Simulation summary

## Ag1 Mg4 Zn1 (space group I422)
r2SCAN results
pressure coefficient of the highest-frequency mode: 8.1 cm-1/GPa
mode Grüneisen parameter γ of the highest optical phonon: 1.76
min. Grüneisen γ (modes ≥ 50 cm-1): 1.2
B0: 54 GPa

## antiperovskite Mn4N (space group Pm-3m)
r2SCAN results
pressure coefficient of the highest-frequency mode: 7.6 cm-1/GPa
mode Grüneisen parameter γ of the highest optical phonon: 1.64
min. Grüneisen γ (modes ≥ 50 cm-1): 0.36
B0: 129 GPa

## Ag1 Hf1 S4 Y1 (space group Imma)
r2SCAN results
pressure coefficient of the highest-frequency mode: 6.7 cm-1/GPa
mode Grüneisen parameter γ of the highest optical phonon: 1.30
min. Grüneisen γ (modes ≥ 50 cm-1): -1.4
B0: 68 GPa

## Fe2 H3 O9 P3 (space group P63/m)
r²SCAN+U results
pressure coefficient of the highest-frequency mode: 14.0 cm-1/GPa
mode Grüneisen parameter γ of the highest optical phonon: 0.12
min. Grüneisen γ (modes ≥ 50 cm-1): -1.3
B0: 22 GPa

## FeSi-type PdGa
r2SCAN results
pressure coefficient of the highest-frequency mode: 2.8 cm-1/GPa
mode Grüneisen parameter γ of the highest optical phonon: 1.80
min. Grüneisen γ (modes ≥ 50 cm-1): 1.56
B0: 147 GPa

## Ag3PS4 (space group P-43n)
r2SCAN results
pressure coefficient of the highest-frequency mode: 5.5 cm-1/GPa
mode Grüneisen parameter γ of the highest optical phonon: 0.62
min. Grüneisen γ (modes ≥ 50 cm-1): 0.55
B0: 59 GPa

## La3 Sb5 Zr1 (space group P63/mcm)
r²SCAN+rVV10 results
pressure coefficient of the highest-frequency mode: 4.6 cm-1/GPa
mode Grüneisen parameter γ of the highest optical phonon: 1.37
min. Grüneisen γ (modes ≥ 50 cm-1): 0.5
B0: 66 GPa

## Ag6MnF12 (space group R-3)
r²SCAN+U results
pressure coefficient of the highest-frequency mode: 2.8 cm-1/GPa
mode Grüneisen parameter γ of the highest optical phonon: 0.32
min. Grüneisen γ (modes ≥ 50 cm-1): -0.66
B0: 64 GPa

## Mg12 Nd1 (space group I4/mmm)
r2SCAN results
pressure coefficient of the highest-frequency mode: 11.3 cm-1/GPa
mode Grüneisen parameter γ of the highest optical phonon: 1.36
min. Grüneisen γ (modes ≥ 50 cm-1): 1.0
B0: 41 GPa

## Cd1 In4 P4 S1 (space group R3m)
r²SCAN+rVV10 results
pressure coefficient of the highest-frequency mode: 5.7 cm-1/GPa
mode Grüneisen parameter γ of the highest optical phonon: 1.17
min. Grüneisen γ (modes ≥ 50 cm-1): -1.5
B0: 69 GPa

## WZ InAs
r²SCAN+rVV10 results
pressure coefficient of the highest-frequency mode: 4.6 cm-1/GPa
mode Grüneisen parameter γ of the highest optical phonon: 1.27
min. Grüneisen γ (modes ≥ 50 cm-1): 0.7
B0: 60 GPa
measured: InAs (F-43m): bulk modulus 57.94 GPa

## Se5 Ti1 (space group Cmcm)
r²SCAN+rVV10 results
pressure coefficient of the highest-frequency mode: 3.1 cm-1/GPa
mode Grüneisen parameter γ of the highest optical phonon: 0.23
min. Grüneisen γ (modes ≥ 50 cm-1): -0.04
B0: 26 GPa